the reaction Ru(acac)2(CO)2* + O* → Ru(acac)(CO)2* + CH3C(O)2CHC(CH3)O* on Ru(0001) (acac: acetylacetonate) was studied in RPBE//rev-vdW-DF2 (remark: this method puts whole depositions too far uphill), where its reaction energy for separately adsorbed reactants and products equals 0.07 eV. Within ωB97M-V//r²SCAN+rVV10, the reaction O-H* + Ru(EtCp)(NC4H4) → O-Ru(NC4H4)* + EtCpH (Ru(EtCp)(NC4H4) = (ethylcyclopentadienyl)(pyrrolyl)ruthenium) on methylated a-SiO<sub>2</sub> (SiOCH model) with 2.8 Si-CH<sub>3</sub> and 1.4 OH per nm² (1.45 nm² supercell) (remark: not checked against measurements; one patch of a glass that a learned potential made; the slab may have a lower form) is found to have a reaction energy from the separated reactants to the adsorbed products of 0.57 eV, an energy of the separated products relative to the separated reactants of 2.33 eV and an energy of desorption of the volatile product of 1.76 eV. Within optB88-vdW//r²SCAN+rVV10, the reaction N-H* + Ru(EtCp)(dmpd) → N-Ru(EtCp)* + Hdmpd (Ru(EtCp)(dmpd) = (2,4-dimethylpentadienyl)(ethylcyclopentadienyl)ruthenium) on NH<sub>2</sub>/NH<sub>3</sub>-terminated AlN(0001), with NH<sub>2</sub> on 3/4 and NH<sub>3</sub> on 1/4 of the topmost Al atoms (1.00 nm² supercell) (remark: not checked against measurements; the gaseous product is hardly bound there; the polar slab has an unscreened field) is found to have a reaction energy from the separated reactants to the adsorbed products of 1.17 eV. CH<sub>3</sub>NH<sub>2</sub>* → CH<sub>2</sub>NH<sub>2</sub>* + H* on Co/Si-terminated CoSi(100) was studied in RPBE//rev-vdW-DF2 (remark: not checked against measurements), where its reaction energy for separately adsorbed reactants and products equals 0.55 eV.